Calculated properties

single Co adatom on Cu(100) with 0.25 ML Ge substituted into the top layer
functional: r2SCAN+rVV10
remark: this method missed its lab check on metal adatoms; the adatom is metastable, as it's lower once it enters or rearranges the surface; the added element's arrangement is assumed
energy change on adsorbing an isolated atom on the surface (negative if bound): -3.243 eV

alpha-cristobalite SiO₂ (101) surface carrying 4.9 × 10¹⁴ single silanols/cm², band of the O-H stretch of hydrogen-bonded OH bonded to Hf and Si (one mode per cell) at the reacting site before the step O-HfI3* + H2O → O-HfI2(OH)* + HI (earlier: HfI4 binds at O-H and loses I as HI), 1.6 nm² cell
functional: DFT (PBEsol)
average length of the stretching bonds: 1.002 Å